First-principles data

neutral complex [PtCl4(H2O)2] in water, octahedral, singlet
functional: B3LYP-D4/C-PCM with no outer waters
shortest bonded Pt–Cl distance: 2.296 angstrom
maximum Pt–Cl bond length: 2.353 angstrom
Pt–OH2 bond length: 2.118 angstrom